Calculations on the reaction HfCp2Cl2 → C10H9Cl2Hf* + H* (by C-H scission; HfCp2Cl2 = dichlorobis(cyclopentadienyl)hafnium) at a full inhibitor layer of acetylacetone (enol) (bound by Hacac → C5H7O2* + ½ H2; 2.5 per nm²) on bare Ru(0001) (1.57 nm² cell) with r²SCAN+rVV10 (remark: not checked against measurements; the inhibitors move aside, over an unknown barrier) yield a reaction energy from the separated reactants to the adsorbed products of 0.14 eV.
Calculations on the conversion of adsorbed CHC(CF<sub>3</sub>)O and adsorbed oxygen into adsorbed CC(CF<sub>3</sub>)O and adsorbed OH on Rh(111) with r²SCAN+rVV10//rev-vdW-DF2 (remark: not checked against measurements; the slab's lower magnetic state isn't used) yield a ΔE of reaction with adsorbates at infinite separation of 0.18 eV.
Calculations on the reaction MoO2(acac)2 → C10H13MoO6* + H* (by C-H scission; MoO2(acac)2 = bis(acetylacetonato)dioxomolybdenum) on clean Mo(110) (supercell area of 1.54 nm²) with optB88-vdW//r²SCAN+rVV10 (remark: not checked against measurements; other bonds change too) yield an energy change from isolated reactants to adsorbed products, surface annealed of -6.62 eV.
Calculations on the reaction Ru(tmm)(CO)3 → C7H5O3Ru* + H* (by C-H scission; Ru(tmm)(CO)3 = tricarbonyl(trimethylenemethane)ruthenium) on clean Ir(111) (supercell area of 1.02 nm²) with r²SCAN+rVV10 (remark: not checked against measurements) yield a reaction energy from the separated reactants to the adsorbed products of -3.47 eV.